Relaxed structures from a DFT study of the etch step (*O)SiF3 + CF3(g) → *O• + SiF3(CF3)(g) (CF3• breaking the last Si-O back bond, from the Si side; once the site has reacted with 2 HF) on amorphous SiO2 with 4.1 F per nm²

They can include metastable forms and reference structures, such as a clean host or a free molecule. Learned potentials proposed many of the starting structures, and made any amorphous part.

A slab (CF11H8O54Si29, net moment 1 μB), relaxed in r2SCAN+rVV10 with the first 34 atoms held:
103
Lattice="12.0481 0 0 -0.1842 12.0409 0 0 0 25" pbc="T T F"
H 6.495 8.504 6
H 1.397 2.37 6.221
H 5.891 4.253 6.189
H 11.44 11.547 6.235
O 0.269 11.591 6.618
O 0.771 2.226 6.933
O 8.161 3.645 7.092
H 10.633 4.226 7.212
Si 6.606 3.958 7.436
Si 6.571 8.685 7.449
Si 0.771 0.764 7.654
O 7.192 10.182 7.744
H 2.94 4.14 7.884
Si 9.444 3.98 8.027
O 5.941 2.668 8.148
O 7.549 7.546 8.092
O 5.076 8.57 8.086
O 2.237 0.405 8.21
O 6.488 5.182 8.481
O 9.145 0.083 8.704
O 11.695 0.874 8.784
O 9.067 5.368 8.81
O 3.884 10.753 8.875
O 9.703 2.679 8.951
Si 7.654 6.183 8.968
Si 7.948 10.878 9.001
Si 3.326 0.06 9.347
Si 10.2 1.178 9.301
Si 4.285 9.267 9.312
O 8.806 9.659 9.647
O 2.968 8.441 9.835
O 6.863 11.426 10.101
O 5.329 9.28 10.562
O 2.308 11.819 10.685
Si 2.941 4.271 9.352
O 2.967 5.866 9.513
Si 5.338 2.516 9.638
O 4.483 1.146 9.657
O 4.309 3.698 10.005
O 1.702 3.575 10.165
O 7.343 6.483 10.522
O 6.592 2.669 10.65
Si 2.864 7.029 10.601
O 10.261 1.042 10.905
Si 9.273 9.526 11.196
O 1.451 6.812 11.366
O 10.83 9.875 11.368
O 4.163 7.053 11.582
Si 1.267 3.257 11.709
Si 7.156 11.543 11.709
O 11.705 3.087 11.781
O 9.002 8.049 11.774
O 9.045 3.146 11.879
Si 4.994 8.417 11.931
Si 10.375 2.202 12.038
Si 7.534 2.555 11.958
Si 7.69 7.124 11.957
Si 2.037 0.279 12.142
O 8.4 10.581 12.051
O 7.748 0.981 12.175
O 2.002 1.902 12.225
O 0.341 11.793 12.303
O 6.434 7.985 12.527
O 1.699 4.533 12.635
Si 11.648 10.408 12.651
O 5.973 11.163 12.749
Si 1.237 6.081 12.801
O 4.036 9.26 12.916
O 8.041 5.967 13.018
O 0.632 9.234 13.049
O 6.796 3.26 13.211
O 2.754 11.599 13.27
F 4.548 1.987 13.413
F 4.553 4.521 13.392
O 11.757 6.109 13.38
O 10.426 1.483 13.48
O 2.033 7.059 13.844
Si 5.344 3.259 13.883
O 10.65 10.827 13.863
Si 3.429 10.313 13.99
Si 1.299 8.449 14.311
Si 6.059 11.296 14.384
Si 10.617 0.263 14.511
Si 8.565 5.712 14.507
F 9.155 4.259 14.62
O 6.636 0.716 14.919
Si 11.328 6.593 14.883
O 9.725 6.756 14.925
O 2.372 9.487 14.92
F 7.143 10.253 14.897
O 4.614 10.859 14.935
F 0.942 3.051 14.978
H 7.576 0.845 15.133
C 2.204 3.186 15.346
O 0.062 7.97 15.261
F 11.896 0.565 15.381
F 5.413 3.328 15.438
O 9.296 0.217 15.454
F 7.368 5.829 15.51
F 2.465 4.431 15.703
H 8.873 11.389 15.794
F 11.74 5.494 15.929
F 2.519 2.334 16.299

A slab (CF11H8O54Si29, net moment 1 μB), relaxed in r2SCAN+rVV10 with the first 34 atoms held:
103
Lattice="12.0481 0 0 -0.1842 12.0409 0 0 0 25" pbc="T T F"
H 6.495 8.504 6
H 1.397 2.37 6.221
H 5.891 4.253 6.189
H 11.44 11.547 6.235
O 0.269 11.591 6.618
O 0.771 2.226 6.933
O 8.161 3.645 7.092
H 10.633 4.226 7.212
Si 6.606 3.958 7.436
Si 6.571 8.685 7.449
Si 0.771 0.764 7.654
O 7.192 10.182 7.744
H 2.94 4.14 7.884
Si 9.444 3.98 8.027
O 5.941 2.668 8.148
O 7.549 7.546 8.092
O 5.076 8.57 8.086
O 2.237 0.405 8.21
O 6.488 5.182 8.481
O 9.145 0.083 8.704
O 11.695 0.874 8.784
O 9.067 5.368 8.81
O 3.884 10.753 8.875
O 9.703 2.679 8.951
Si 7.654 6.183 8.968
Si 7.948 10.878 9.001
Si 3.326 0.06 9.347
Si 10.2 1.178 9.301
Si 4.285 9.267 9.312
O 8.806 9.659 9.647
O 2.968 8.441 9.835
O 6.863 11.426 10.101
O 5.329 9.28 10.562
O 2.308 11.819 10.685
Si 2.942 4.267 9.352
O 2.96 5.863 9.509
Si 5.339 2.517 9.637
O 4.483 1.148 9.658
O 4.314 3.703 10.008
O 1.71 3.564 10.168
O 7.346 6.481 10.523
O 6.6 2.676 10.638
Si 2.857 7.027 10.596
O 10.258 1.034 10.903
Si 9.274 9.533 11.199
O 1.444 6.81 11.361
O 10.825 9.888 11.381
O 4.158 7.044 11.576
Si 1.274 3.248 11.713
Si 7.156 11.549 11.708
O 11.713 3.078 11.778
O 9 8.056 11.775
Si 7.548 2.564 11.941
O 9.059 3.137 11.863
Si 4.993 8.405 11.925
Si 10.387 2.186 12.045
Si 7.696 7.123 11.957
O 8.396 10.589 12.049
Si 2.038 0.271 12.146
O 7.717 0.99 12.189
O 2.009 1.895 12.236
O 0.348 11.787 12.308
O 6.429 7.971 12.524
O 1.71 4.531 12.632
Si 11.623 10.425 12.678
Si 1.229 6.076 12.794
O 5.976 11.155 12.752
O 4.04 9.247 12.919
O 8.056 5.965 13.013
O 0.6 9.236 13.072
O 6.811 3.31 13.181
F 4.551 2.091 13.271
O 2.772 11.591 13.267
O 11.749 6.097 13.372
O 10.432 1.472 13.478
F 4.62 4.625 13.673
O 2.021 7.056 13.839
Si 5.381 3.279 13.88
O 10.627 10.859 13.876
Si 3.416 10.293 13.99
Si 1.275 8.44 14.317
Si 6.078 11.145 14.381
F 9.206 4.209 14.545
Si 8.589 5.653 14.487
Si 10.651 0.291 14.57
F 7.111 10.038 14.801
Si 11.333 6.559 14.889
O 2.36 9.473 14.92
O 4.611 10.814 14.949
O 6.806 0.512 14.986
O 9.729 6.696 14.953
F 1.172 3.049 15.069
F 12.026 0.565 15.299
O 0.054 7.939 15.274
F 5.514 3.019 15.424
H 8.584 0.453 15.453
C 2.414 2.887 15.476
F 7.38 5.688 15.485
H 6.257 0.99 15.616
O 9.511 0.3 15.685
F 2.703 1.611 15.661
F 11.785 5.448 15.906
F 2.661 3.598 16.558

A slab (CF11H8O54Si29, net moment 1 μB), relaxed in r2SCAN+rVV10 with the first 34 atoms held:
103
Lattice="12.0481 0 0 -0.1842 12.0409 0 0 0 25" pbc="T T F"
H 6.495 8.504 6
H 1.397 2.37 6.221
H 5.891 4.253 6.189
H 11.44 11.547 6.235
O 0.269 11.591 6.618
O 0.771 2.226 6.933
O 8.161 3.645 7.092
H 10.633 4.226 7.212
Si 6.606 3.958 7.436
Si 6.571 8.685 7.449
Si 0.771 0.764 7.654
O 7.192 10.182 7.744
H 2.94 4.14 7.884
Si 9.444 3.98 8.027
O 5.941 2.668 8.148
O 7.549 7.546 8.092
O 5.076 8.57 8.086
O 2.237 0.405 8.21
O 6.488 5.182 8.481
O 9.145 0.083 8.704
O 11.695 0.874 8.784
O 9.067 5.368 8.81
O 3.884 10.753 8.875
O 9.703 2.679 8.951
Si 7.654 6.183 8.968
Si 7.948 10.878 9.001
Si 3.326 0.06 9.347
Si 10.2 1.178 9.301
Si 4.285 9.267 9.312
O 8.806 9.659 9.647
O 2.968 8.441 9.835
O 6.863 11.426 10.101
O 5.329 9.28 10.562
O 2.308 11.819 10.685
Si 2.941 4.273 9.351
O 2.972 5.869 9.503
Si 5.336 2.518 9.635
O 4.484 1.147 9.657
O 4.308 3.7 10.008
O 1.705 3.585 10.172
O 7.346 6.483 10.522
O 6.598 2.685 10.633
Si 2.86 7.026 10.596
O 10.251 1.035 10.903
Si 9.275 9.536 11.2
O 1.449 6.795 11.361
O 10.826 9.888 11.392
O 4.158 7.046 11.58
Si 1.267 3.252 11.712
Si 7.158 11.55 11.708
O 11.707 3.076 11.771
O 8.996 8.06 11.776
Si 7.541 2.569 11.937
O 9.051 3.146 11.858
Si 4.992 8.409 11.927
Si 10.377 2.192 12.038
Si 7.693 7.127 11.956
O 8.407 10.6 12.048
Si 2.039 0.277 12.145
O 7.705 0.996 12.184
O 2.011 1.901 12.225
O 0.346 11.796 12.297
O 6.427 7.974 12.524
O 1.686 4.522 12.656
Si 11.629 10.433 12.683
Si 1.226 6.076 12.801
O 5.99 11.139 12.759
O 4.037 9.253 12.918
O 8.048 5.968 13.012
O 0.604 9.244 13.078
F 4.629 1.935 13.226
O 6.796 3.307 13.179
O 2.763 11.594 13.273
O 11.743 6.112 13.37
O 10.408 1.484 13.473
F 4.514 4.461 13.673
O 2.021 7.061 13.838
Si 5.364 3.169 13.865
O 10.654 10.883 13.895
Si 3.418 10.299 13.991
Si 1.279 8.443 14.321
Si 6.1 11.1 14.387
Si 8.573 5.674 14.493
Si 10.696 0.325 14.572
F 9.182 4.227 14.567
F 7.091 9.947 14.784
Si 11.321 6.571 14.884
O 9.718 6.72 14.945
O 2.365 9.475 14.925
O 4.618 10.82 14.945
O 6.899 0.416 15.032
F 0.053 0.654 15.221
F 2.608 2.279 15.241
O 0.057 7.94 15.279
F 5.516 2.888 15.404
H 8.666 0.4 15.533
F 7.366 5.731 15.492
H 6.335 0.99 15.561
O 9.611 0.333 15.74
C 1.754 3.21 15.652
F 2.35 4.39 15.699
F 11.747 5.444 15.898
F 1.225 2.892 16.808

A slab (F5H8O54Si28, net moment 1 μB), relaxed in r2SCAN+rVV10 with the first 34 atoms held:
95
Lattice="12.0481 0 0 -0.1842 12.0409 0 0 0 25" pbc="T T F"
H 6.495 8.504 6
H 1.397 2.37 6.221
H 5.891 4.253 6.189
H 11.44 11.547 6.235
O 0.269 11.591 6.618
O 0.771 2.226 6.933
O 8.161 3.645 7.092
H 10.633 4.226 7.212
Si 6.606 3.958 7.436
Si 6.571 8.685 7.449
Si 0.771 0.764 7.654
O 7.192 10.182 7.744
H 2.94 4.14 7.884
Si 9.444 3.98 8.027
O 5.941 2.668 8.148
O 7.549 7.546 8.092
O 5.076 8.57 8.086
O 2.237 0.405 8.21
O 6.488 5.182 8.481
O 9.145 0.083 8.704
O 11.695 0.874 8.784
O 9.067 5.368 8.81
O 3.884 10.753 8.875
O 9.703 2.679 8.951
Si 7.654 6.183 8.968
Si 7.948 10.878 9.001
Si 3.326 0.06 9.347
Si 10.2 1.178 9.301
Si 4.285 9.267 9.312
O 8.806 9.659 9.647
O 2.968 8.441 9.835
O 6.863 11.426 10.101
O 5.329 9.28 10.562
O 2.308 11.819 10.685
Si 2.95 4.271 9.35
O 2.971 5.868 9.49
Si 5.331 2.516 9.633
O 4.478 1.151 9.654
O 4.327 3.713 10
O 1.732 3.564 10.18
O 7.338 6.468 10.523
O 6.591 2.642 10.65
Si 2.865 7.022 10.587
O 10.26 1.04 10.905
Si 9.225 9.526 11.218
O 1.45 6.788 11.343
O 10.759 9.933 11.436
O 4.168 7.034 11.565
Si 1.311 3.236 11.727
Si 7.111 11.551 11.711
O 11.749 3.053 11.784
O 9 8.029 11.761
Si 7.58 2.545 11.917
O 9.082 3.148 11.882
Si 4.993 8.401 11.926
Si 7.687 7.11 11.957
Si 10.414 2.181 12.053
O 8.274 10.508 12.086
Si 2.043 0.262 12.151
O 7.784 0.974 12.188
O 2.061 1.888 12.245
O 0.34 11.8 12.294
O 6.431 7.975 12.523
O 1.722 4.521 12.651
Si 11.61 10.449 12.705
O 5.826 11.32 12.665
Si 1.227 6.065 12.78
O 4.03 9.223 12.918
O 8.037 5.967 13.029
O 6.772 3.321 13.131
O 0.575 9.246 13.086
O 11.74 6.084 13.334
O 2.755 11.554 13.264
O 10.424 1.496 13.497
O 2.01 7.053 13.818
O 10.665 10.914 13.937
Si 3.417 10.263 13.998
H 6.015 2.045 14.181
Si 5.717 11.802 14.235
Si 1.26 8.427 14.315
O 5.478 1.282 14.449
Si 10.781 0.364 14.605
Si 8.461 5.732 14.553
F 8.815 4.209 14.731
Si 11.333 6.511 14.862
O 2.358 9.443 14.926
O 4.614 10.841 14.913
F 7.122 11.488 14.913
O 9.734 6.633 14.961
F 0.172 0.713 15.151
O 0.041 7.897 15.261
F 7.278 6.079 15.514
H 8.889 0.065 15.744
O 9.781 0.407 15.849
F 11.811 5.378 15.842

A slab (F5H8O54Si28, net moment 1 μB), relaxed in r2SCAN+rVV10 with the first 34 atoms held:
95
Lattice="12.0481 0 0 -0.1842 12.0409 0 0 0 25" pbc="T T F"
H 6.495 8.504 6
H 1.397 2.37 6.221
H 5.891 4.253 6.189
H 11.44 11.547 6.236
O 0.269 11.59 6.618
O 0.771 2.226 6.933
O 8.161 3.645 7.092
H 10.634 4.226 7.212
Si 6.606 3.958 7.436
Si 6.571 8.685 7.449
Si 0.771 0.764 7.654
O 7.192 10.182 7.744
H 2.94 4.14 7.884
Si 9.444 3.98 8.027
O 5.941 2.668 8.148
O 7.549 7.546 8.092
O 5.076 8.57 8.086
O 2.237 0.405 8.21
O 6.488 5.182 8.481
O 9.145 0.083 8.704
O 11.695 0.874 8.784
O 9.067 5.368 8.81
O 3.884 10.753 8.875
O 9.703 2.679 8.951
Si 7.654 6.183 8.968
Si 7.948 10.878 9
Si 3.326 0.06 9.346
Si 10.2 1.178 9.301
Si 4.285 9.267 9.312
O 8.806 9.659 9.647
O 2.968 8.441 9.835
O 6.863 11.426 10.101
O 5.329 9.28 10.562
O 2.308 11.819 10.685
Si 2.939 4.272 9.35
O 2.966 5.868 9.494
Si 5.33 2.52 9.634
O 4.477 1.15 9.657
O 4.311 3.707 9.999
O 1.713 3.574 10.181
O 7.36 6.486 10.525
O 6.587 2.664 10.64
Si 2.871 7.023 10.591
O 10.263 1.041 10.905
Si 9.281 9.543 11.196
O 1.461 6.791 11.358
O 10.836 9.902 11.371
O 4.175 7.037 11.567
Si 1.298 3.241 11.729
Si 7.158 11.555 11.712
O 11.737 3.05 11.805
O 9.011 8.068 11.775
Si 7.539 2.574 11.942
O 9.066 3.144 11.907
Si 5 8.406 11.924
Si 7.704 7.133 11.958
O 8.412 10.604 12.048
Si 10.392 2.185 12.051
Si 2.065 0.271 12.154
O 7.74 0.998 12.173
O 2.059 1.895 12.242
O 0.369 11.792 12.333
O 6.439 7.987 12.522
O 1.717 4.518 12.659
Si 11.657 10.41 12.662
Si 1.24 6.066 12.793
O 5.982 11.159 12.755
O 4.027 9.235 12.905
O 8.069 6 13.034
O 0.625 9.217 13.047
O 6.725 3.402 13.098
O 11.753 6.098 13.349
O 2.803 11.595 13.269
O 10.422 1.466 13.488
O 2.033 7.044 13.838
O 10.672 10.825 13.886
Si 3.442 10.286 13.99
Si 1.292 8.43 14.307
Si 6.076 11.266 14.396
Si 10.629 0.26 14.532
Si 8.473 5.768 14.562
F 8.829 4.249 14.759
Si 11.346 6.541 14.871
O 2.365 9.474 14.911
F 7.179 10.226 14.875
O 4.638 10.79 14.941
O 6.601 0.677 14.966
O 9.749 6.669 14.975
H 7.531 0.881 15.139
O 0.06 7.931 15.254
F 11.915 0.608 15.375
O 9.318 0.208 15.482
F 7.29 6.133 15.516
H 8.859 11.375 15.779
F 11.826 5.421 15.865

A slab (F5H8O54Si28, net moment 1 μB), relaxed in r2SCAN+rVV10 with the first 34 atoms held:
95
Lattice="12.0481 0 0 -0.1842 12.0409 0 0 0 25" pbc="T T F"
H 6.495 8.504 6
H 1.397 2.37 6.221
H 5.891 4.253 6.189
H 11.44 11.547 6.235
O 0.269 11.591 6.618
O 0.771 2.226 6.933
O 8.161 3.645 7.092
H 10.633 4.226 7.212
Si 6.606 3.958 7.436
Si 6.571 8.685 7.449
Si 0.771 0.764 7.654
O 7.192 10.182 7.744
H 2.94 4.14 7.884
Si 9.444 3.98 8.027
O 5.941 2.668 8.148
O 7.549 7.546 8.092
O 5.076 8.57 8.086
O 2.237 0.405 8.21
O 6.488 5.182 8.481
O 9.145 0.083 8.704
O 11.695 0.874 8.784
O 9.067 5.368 8.81
O 3.884 10.753 8.875
O 9.703 2.679 8.951
Si 7.654 6.183 8.968
Si 7.948 10.878 9.001
Si 3.326 0.06 9.347
Si 10.2 1.178 9.301
Si 4.285 9.267 9.312
O 8.806 9.659 9.647
O 2.968 8.441 9.835
O 6.863 11.426 10.101
O 5.329 9.28 10.562
O 2.308 11.819 10.685
Si 2.953 4.273 9.35
O 2.983 5.869 9.506
Si 5.348 2.516 9.644
O 4.482 1.147 9.661
O 4.318 3.7 10.001
O 1.713 3.59 10.173
O 7.342 6.48 10.523
O 6.607 2.661 10.644
Si 2.866 7.027 10.595
O 10.263 1.054 10.905
Si 9.269 9.515 11.197
O 1.447 6.806 11.35
O 10.814 9.904 11.39
O 4.156 7.054 11.589
Si 1.268 3.267 11.711
Si 7.162 11.534 11.706
O 11.702 3.107 11.757
O 9.011 8.032 11.766
O 9.012 3.153 11.88
Si 4.997 8.414 11.93
Si 10.359 2.235 12.019
Si 7.498 2.536 11.99
Si 7.693 7.114 11.958
Si 2.036 0.288 12.139
O 8.377 10.546 12.058
O 7.776 0.958 12.176
O 2.015 1.912 12.229
O 0.345 11.808 12.325
O 6.436 7.982 12.523
O 1.69 4.538 12.655
Si 11.606 10.452 12.684
O 5.973 11.158 12.749
Si 1.219 6.089 12.788
O 4.043 9.262 12.922
O 8.034 5.961 13.028
O 0.566 9.264 13.103
O 6.671 3.143 13.234
O 11.735 6.128 13.349
O 2.774 11.617 13.266
O 10.452 1.538 13.468
O 2.01 7.078 13.827
O 10.595 10.904 13.874
H 6.635 2.573 14.013
Si 3.42 10.314 13.985
Si 1.267 8.453 14.325
Si 6.084 11.19 14.38
Si 10.463 0.317 14.513
Si 8.496 5.726 14.541
F 8.974 4.237 14.73
F 7.106 10.099 14.846
Si 11.32 6.56 14.871
O 9.72 6.701 14.947
O 2.359 9.491 14.914
O 4.611 10.857 14.94
O 6.644 0.634 14.997
O 9.036 0.192 15.282
O 0.053 7.931 15.284
F 7.308 5.979 15.526
F 11.589 0.649 15.567
H 8.772 0.902 15.873
F 11.773 5.424 15.862
